Within hybrid DFT (HSE06), Al on Y's site next to F on O's site in cubic Y2O3 (space group Ia-3) (in its lowest form at each charge) (remark: not checked against measurements) is found to have a lowest principal elastic dipole moment at charge -1 and EF = Ev (positive sign: defect expands the lattice) of -3.8 eV, a median eigenvalue of Pij for q = -1 and EF = Ev (positive = lattice expansion) of -1.1 eV and a largest elastic dipole eigenvalue at charge -1, Fermi energy at the valence-band maximum (positive if the lattice expands) of 11.1 eV.
F at an interstitial site next to a Mg substitutional on Si in 4H-SiC (most stable geometry for each charge state) was studied in hybrid DFT (HSE06) (remark: the spin is unsure; not checked against measurements), where its lowest principal elastic dipole moment at charge +1 and EF = Ev (positive sign: defect expands the lattice) equals 18.5 eV, its median eigenvalue of Pij for q = +1 and EF = Ev (positive = lattice expansion) equals 19.5 eV and its largest elastic dipole eigenvalue at charge +1, Fermi energy at the valence-band maximum (positive if the lattice expands) equals 27.7 eV.